| Compound | Case | Functional | Longest S-H bond length in the molecule [Å] | Mean outward in-plane relaxation of the nearest atoms around the opening, away from the guest [Å] | Maximum displacement d_max of any atom in the sheet [Å] | ΔE_def of the membrane [eV] | Magnetic moment from the integrated net spin density [Bohr magnetons] |
|---|---|---|---|---|---|---|---|
| one H2S molecule interacting with a free-standing graphene sheet with a ring hexavacancy whose 6 edge atoms are each bonded to one H atom | at the maximum of the minimum-energy path through the sheet | r2SCAN+rVV10 | 1.337 | 0.13 | 1.26 | 1.29 | 0.00 |